- AgInS₂(101) (I4̄2d) covered by Mg(0001) (P6₃/mmc), fit 4: r2SCAN+rVV10 (remark: this method failed a lab check: work of separation) W_sep 1.05 J m-2
- K₂SiF₆(111) (Fm3̄m) covered by In₂Ge₂O₇(110) (C2/m): r2SCAN+rVV10 W_sep 0.346 J m-2, minimum atom–atom distance between film and substrate 2.35 Å, dipole potential step across the interface 1.12 eV
- Pbcn CaB2O4(101) on Cmce P(010): r2SCAN+rVV10 W_sep 0.275 J m-2, minimum atom–atom distance between film and substrate 3.09 Å, dipole potential step across the interface -0.128 eV
- I-42m Zr3GeO8(001) on P-31m CaSb2O6(10-12): r2SCAN+rVV10 W_sep 1.68 J m-2, minimum atom–atom distance between film and substrate 2.05 Å, dipole potential step across the interface -0.505 eV